DFT results

Calculations on a single Cu adatom at a close-packed step, with Zn in every second site of its edge, of Cu(100) with transition-state theory on PBEsol with r2SCAN+rVV10's prefactor (remark: the same calculation in r2SCAN+rVV10 missed its lab check on barriers; the added element's arrangement is assumed; the prefactor is assumed, and may be tenfold off) yield a rate per path of descending the step by exchange (25 °C) of 570000 s⁻¹, a rate per path of descending the step by exchange (100 °C) of 1.3e+07 s⁻¹, a rate per path of descending the step by exchange (250 °C) of 4.8e+08 s⁻¹ and a rate per path of descending the step by exchange (400 °C) of 3.5e+09 s⁻¹.